Simulation summary

When orthorhombic MnB4 (Pnnm) is calculated with hybrid DFT (HSE06), the largest sphere-integrated Mn moment magnitude is 0.90 Bohr magnetons. When triclinic Fe3(O2)4(PO4)2 (P-1) is calculated with hybrid DFT (HSE06), the largest sphere-integrated Fe moment magnitude is 3.82 Bohr magnetons and the largest sphere-integrated O moment magnitude is 0.57 Bohr magnetons. When triclinic Gd4Cr4O11 (P1) is calculated with hybrid DFT (HSE06), the largest sphere-integrated Gd moment magnitude is 6.88 Bohr magnetons and the largest sphere-integrated Cr moment magnitude is 2.68 Bohr magnetons. We ran hybrid DFT (HSE06) on Cs4(O2)3 (P1) and found that its largest sphere-integrated O moment magnitude is 0.27 Bohr magnetons.